| Crystal | Symmetry | Theory | Rigidity modulus [GPa] | E [GPa] |
|---|---|---|---|---|
| Zr9Sc4S24 | P-31m, #162 | r2SCAN+rVV10 | 26 | 64 |
| Ge31MoAsTe7Se24 | Cm, #8 | r2SCAN+rVV10 | 25 | 62 |
| In4Zn5As4Te5 | Imm2, #44 | r2SCAN+rVV10 | 27 | 69 |
| BiNa2SbSe4 | P2/m, #10 | r2SCAN+rVV10 | 26 | 64 |